Computed values

[PET-MAD-S 1.6+D3(BJ) (machine-learned potential)] InGa7As8 (#6), neutral indium antisite on the gallium site (In_Ga) (site 2 of 7), vs. pure elements, 32 atoms/cell: formation energy = 0.25 eV
[PBEsol] MgZn2Te3 (#9), tellurium-site iodine (I_Te) (site 3 of 3), site fraction 1/18: ΔE_sub = 1.16 eV